Q: What does r²SCAN+rVV10 with HSE06 band edges give for a NaLuS2(10-14)/SrS(100) junction?
A: The valence band step from SrS to NaLuS2 is -0.160 eV and the conduction band step from SrS to NaLuS2 is -0.329 eV.

Q: What does r²SCAN+rVV10 with HSE06 band edges give for an InN(11-20)/InGaP2(100) [zincblende (110)] junction?
A: The valence band step from InGaP2 to InN is -0.544 eV and the conduction band step from InGaP2 to InN is -1.64 eV.

Task: estimate the r²SCAN+rVV10 with HSE06 band edges result for Fm-3m Rb2PbCl6(110) on P-4m2 InGaAs2(100) [zincblende (110)].
Answer: valence band step from InGaAs2 to Rb2PbCl6 -2.37 eV and conduction band step from InGaAs2 to Rb2PbCl6 -0.647 eV

Task: estimate the r²SCAN+rVV10 with HSE06 band edges result for a Bi2GeO5(110)/InI(111) junction.
Answer: valence band step from InI to Bi2GeO5 -2.30 eV and conduction band step from InI to Bi2GeO5 -0.185 eV

Task: estimate the r²SCAN+rVV10 with HSE06 band edges result for I-42m Cu2CdGeTe4(103) on Cmc21 K2Se3(110).
Answer: valence band step from K2Se3 to Cu2CdGeTe4 0.703 eV and conduction band step from K2Se3 to Cu2CdGeTe4 -0.255 eV

Task: estimate the r²SCAN+rVV10 with HSE06 band edges result for I4/mcm BaTe2(100) on P63/mmc WSe2(0001).
Answer: valence band step from WSe2 to BaTe2 0.885 eV and conduction band step from WSe2 to BaTe2 0.549 eV

Q: What does r²SCAN+rVV10 with HSE06 band edges give for a NaCl(100)/Sb2S3(100) junction?
A: The valence band step from Sb2S3 to NaCl is -1.92 eV and the conduction band step from Sb2S3 to NaCl is 2.98 eV.

Q: What does r²SCAN+rVV10 with HSE06 band edges give for a GeS(100)/Li3As(0001) junction?
A: The valence band step from Li3As to GeS is -1.07 eV and the conduction band step from Li3As to GeS is -0.467 eV.

Task: estimate the r²SCAN+rVV10 with HSE06 band edges result for a BaSi2O5(100)/SiO2(110) [I-42d] junction.
Answer: valence band step from SiO2 to BaSi2O5 0.548 eV and conduction band step from SiO2 to BaSi2O5 -0.599 eV

Task: estimate the r²SCAN+rVV10 with HSE06 band edges result for P42/mnm ZnF2(100) on Fm-3m LaP(100).
Answer: valence band step from LaP to ZnF2 -4.85 eV and conduction band step from LaP to ZnF2 1.23 eV

Task: estimate the r²SCAN+rVV10 with HSE06 band edges result for P42/mnm MgF2(100) on R-3m CuRhO2(01-12).
Answer: valence band step from CuRhO2 to MgF2 -5.09 eV and conduction band step from CuRhO2 to MgF2 2.25 eV

Q: What does r²SCAN+rVV10 with HSE06 band edges give for a NaHF2(01-12)/hexagonal CdSe(11-20) junction?
A: The valence band step from CdSe to NaHF2 is -4.42 eV and the conduction band step from CdSe to NaHF2 is 3.53 eV.

Task: estimate the r²SCAN+rVV10 with HSE06 band edges result for Fm-3m Na2Se(111) on P63/mmc WSe2(0001).
Answer: valence band step from WSe2 to Na2Se -0.0539 eV and conduction band step from WSe2 to Na2Se 1.48 eV

Q: What does r²SCAN+rVV10 with HSE06 band edges give for a BeTe(111)B/Te2O5(100) junction?
A: The valence band step from Te2O5 to BeTe is 2.15 eV and the conduction band step from Te2O5 to BeTe is 1.20 eV.

Task: estimate the r²SCAN+rVV10 with HSE06 band edges result for Pmc21 AlInN2(100) [wurtzite (11-20)] on C2/c V2Se9(110).
Answer: valence band step from V2Se9 to AlInN2 -1.35 eV and conduction band step from V2Se9 to AlInN2 -0.368 eV

Q: What does r²SCAN+rVV10 with HSE06 band edges give for a BaMg2As2(0001)/Si(110) junction, coincidence cell 2?
A: The valence band step from Si to BaMg2As2 is -0.471 eV and the conduction band step from Si to BaMg2As2 is -0.0136 eV.

Q: What does r²SCAN+rVV10 with HSE06 band edges give for a CaPtO3(011)/ScN(100) junction?
A: The valence band step from ScN to CaPtO3 is -1.74 eV and the conduction band step from ScN to CaPtO3 is 0.447 eV.

Task: estimate the r²SCAN+rVV10 with HSE06 band edges result for a Gd2O3(110)/InP(110) junction (remark: 4f levels left out).
Answer: valence band step from InP to Gd2O3 -1.89 eV and conduction band step from InP to Gd2O3 2.12 eV

Q: What does r²SCAN+rVV10 with HSE06 band edges give for C2/c Bi2Se3O10(11-1) on I-42d CuInTe2(110)?
A: The valence band step from CuInTe2 to Bi2Se3O10 is -3.12 eV and the conduction band step from CuInTe2 to Bi2Se3O10 is 0.737 eV.

Task: estimate the r²SCAN+rVV10 with HSE06 band edges result for an Y2MoO6(110)/CuGaS2(103) junction.
Answer: valence band step from CuGaS2 to Y2MoO6 -2.08 eV and conduction band step from CuGaS2 to Y2MoO6 -0.936 eV

Task: estimate the r²SCAN+rVV10 with HSE06 band edges result for I-4 Cu2ZnSnSe4(100) on F-43m GaAs(100).
Answer: valence band step from GaAs to Cu2ZnSnSe4 -0.00329 eV and conduction band step from GaAs to Cu2ZnSnSe4 -0.546 eV

Task: estimate the r²SCAN+rVV10 with HSE06 band edges result for a Sr2NBr(0001)/Ge(100) junction, coincidence cell 2.
Answer: valence band step from Ge to Sr2NBr -1.50 eV and conduction band step from Ge to Sr2NBr 0.712 eV

Task: estimate the r²SCAN+rVV10 with HSE06 band edges result for an YN(100)/MoSe2(0001) junction.
Answer: valence band step from MoSe2 to YN 0.776 eV and conduction band step from MoSe2 to YN 0.439 eV

Q: What does r²SCAN+rVV10 with HSE06 band edges give for a Cu2HgSiTe4(001)/BaO2(001) junction?
A: The valence band step from BaO2 to Cu2HgSiTe4 is 1.90 eV and the conduction band step from BaO2 to Cu2HgSiTe4 is -1.27 eV.